{"formula": "(11-20)-oriented RbPb2AsBr2 surface", "sg": "P-6m2", "case": "4.3 Å thick", "xc": "r2SCAN+rVV10", "specific surface energy [J m-2]": 0.31}
{"formula": "(110)-oriented AgCuAl2 surface", "sg": "P4mm", "case": "8.0 Å thick", "xc": "DFT-PBEsol", "remark": "doubtful: it includes the strain energy of another functional's geometry", "specific surface energy [J m-2]": 1.16}